Computed values

LDA gives PbCdSTe [R3m] (remark: doubtful: it includes the strain energy of another functional's geometry) an enthalpy of formation of -0.30 eV atom⁻¹.
TPSS gives Bi₈Te₃ [R3̄m] an enthalpy of formation of -0.12 eV atom⁻¹.
vdW-DF-C09 gives C₄H₅N₃O₅ [P1̄] (remark: doubtful: it includes the strain energy of another functional's geometry) an enthalpy of formation of -0.59 eV atom⁻¹.
PBEsol gives Ga₄PAsSb₂ [Cm] an enthalpy of formation of -0.18 eV atom⁻¹.
r2SCAN predicts that BaAl₂Hf₂O₈ [P3̄] (remark: doubtful: two programs disagree under PBEsol) has an enthalpy of formation of -3.45 eV atom⁻¹.
PBEsol gives Ag2Cu4Pd3Sn3 [P3m1] an enthalpy of formation of -0.17 eV atom⁻¹.
N12 predicts that Au₂GaS₃ [Cc] has an enthalpy of formation of -0.11 eV atom⁻¹.
r2SCAN gives ZnRhF6 [P3] an enthalpy of formation of -2.00 eV atom⁻¹.
HSE06 gives Au₂Ni₂TeO₆ [C2/m] (remark: not the ground state; doubtful: it includes the strain energy of another functional's geometry) an enthalpy of formation of -0.86 eV atom⁻¹.
r2SCAN-L predicts that V₂Cr₃ [I4/mmm] has an enthalpy of formation of -0.05 eV atom⁻¹.
r2SCAN predicts that Pd₂AgCu₂In [P6̄m2] has an enthalpy of formation of -0.14 eV atom⁻¹.
r2SCAN+D3(BJ) gives C₈H₁₀FNO [P1̄] an enthalpy of formation of -0.36 eV atom⁻¹.
vdW-DF3-opt1 gives Ta₂WMoSe₈ [P6̄m2] (remark: doubtful: it includes the strain energy of another functional's geometry) an enthalpy of formation of -0.72 eV atom⁻¹.
PET-OMat-S (machine-learned potential) gives CoCuP [F4̄3m] an enthalpy of formation of -0.22 eV atom⁻¹.
r2SCAN gives Fe₂S₃N [C2/m] (C2/m-type order, 0% pairs of dissimilar atoms) an enthalpy of formation of -0.14 eV atom⁻¹.
SevenNet-l3i5 (machine-learned potential) gives CuAlF₆ [P3̄] an enthalpy of formation of -2.47 eV atom⁻¹.
r2SCAN gives Cu3AlS4 [I-42m] an enthalpy of formation of -0.64 eV atom⁻¹.
MACE-MPA-0 (machine-learned potential) predicts that MnNi2InN [P4/mmm] has an enthalpy of formation of -0.16 eV atom⁻¹.
BEEF-vdW gives VRhAuZn [I4̄m2] an enthalpy of formation of -0.16 eV atom⁻¹.
r2SCAN gives MgCd₄S₃Te₂ [R3m] an enthalpy of formation of -0.76 eV atom⁻¹.
BLYP predicts that W₂Ru₇Pt [P3m1] (remark: doubtful: it includes the strain energy of another functional's geometry) has an enthalpy of formation of 0.09 eV atom⁻¹.
PBEsol predicts that Zr2Nb2Cr6CoNi [P2/m] has an enthalpy of formation of -0.07 eV atom⁻¹.
PBEsol gives La₆In₂SnGe [F222] an enthalpy of formation of -0.57 eV atom⁻¹.
optB86b-vdW gives NbW₂Te₆ [Cm] (remark: doubtful: it includes the strain energy of another functional's geometry) an enthalpy of formation of -0.17 eV atom⁻¹.
HSE06 predicts that BaSrCu2O8 [P1] (remark: doubtful: it includes the strain energy of another functional's geometry) has an enthalpy of formation of -1.06 eV atom⁻¹.
r2SCAN predicts that K₂ThF₆ [P6̄2m] has an enthalpy of formation of -3.89 eV atom⁻¹.
PET-OMat-S (machine-learned potential) predicts that YNiAl4Ge2 [R-3m] has an enthalpy of formation of -0.48 eV atom⁻¹.
r2SCAN+D3(BJ) gives C₃₀H₁₆N₉ [P1̄] an enthalpy of formation of 0.15 eV atom⁻¹.
PBEsol gives Ga₂BiSbO₈ [Immm] an enthalpy of formation of -1.51 eV atom⁻¹.
PBEsol predicts that Mg₆Co₂Ag [P3̄m1] has an enthalpy of formation of 0.12 eV atom⁻¹.
MS-PBEl gives HfWSi2C4 [P3m1] (P3m1 order with 30% unlike pairs) an enthalpy of formation of 0.17 eV atom⁻¹.
RPA@PBEsol gives MoIr₃Ni₂ [C2/m] (remark: doubtful: it includes the strain energy of another functional's geometry) an enthalpy of formation of -0.04 eV atom⁻¹.